DFT results

Ge3Se4(310) surface (P212121, No. 19) / r²SCAN+rVV10 / surface energy 0.24 J/m2
Fe19Si12O48(01-1) surface (P-1, No. 2) / r²SCAN (remark: perhaps lowered by a distortion) / surface energy 0.90 J/m2